When missing O atom with Cl added, near the boundary of amorphous Al2O3 on amorphous InGaZnO4 (2.0 Å into the amorphous Al2O3 from interface 1) is calculated with HSE06 (remark: one site in one model; not checked against measurements), the energy released on binding a free Cl atom, with the defect in charge state +1 both before and after is 4.04 eV. When the solution-phase reaction NH3 + Ge(OH)2(SiH3)2 → Ge(OH)2(NH2)(SiH3) + SiH4 (solvent: water) (undissociated molecules at 1 mol/L in pure water, no explicit solvent) is calculated with DLPNO-CCSD(T)/CBS//B3LYP-D4 plus ωB97M-V/SMD solvation (remark: checked against only a few measurements), the reaction free energy at 25 °C is -10.9 kJ/mol. When a surface Mo atom (bonded to H and 10 Mo; level with the adsorbate-free surface's top heavy atom; one of 2 alike) beside reacted BuSH (split into C4H9S (on Mo) and H (on Mo)) on bare Mo(110) (coverage 0.89 per nm²) is calculated with r²SCAN+rVV10 (remark: other products may be lower), the Mo–H bond length is 2.05 Å, the shortest Mo–Mo bond is 2.67 Å and the max. Mo-Mo bond distance is 3.14 Å. We ran r2SCAN on a Ga atom (bonded to 4 O; 3.83 Å from the defect) at an O vacancy (charge +2; the missing O was bonded to 3 In; nearest metals In at 2.6 Å, In at 2.6 Å, In at 2.7 Å, In at 3.1 Å and In at 3.5 Å) in amorphous multicomponent oxide with In, Ga and Zn cations in a mole ratio of 3:1:1 (remark: not checked against measurements; a learned potential made the glass; without the cell's charged background, about 0.2 eV higher per unit of positive charge; with the core hole its sign may differ) and found that its initial-state Ga 1s core-level shift (CLS) from the mean Ga binding energy in the defect-free film is 0.17 eV and its defect-induced initial-state shift in the Ga 1s binding energy of the same atom is 0.16 eV.